When Zr2NbCN2 [No. 139] is calculated with isotropic Eliashberg theory in PBEsol, the isotropic Eliashberg T_c is 5.3 K.

We ran an independent-particle absorption spectrum (r²SCAN, shifted to HSE06's gap) on HgAsS3 [No. 2] (gap: HSE06, wavelength: 589, thickness: 500) and found that its computed energy of the absorption threshold above the fundamental gap is 0.48 eV, its index of refraction at 589 nm is 3.12 and its double refraction for 589 nm light is 0.217.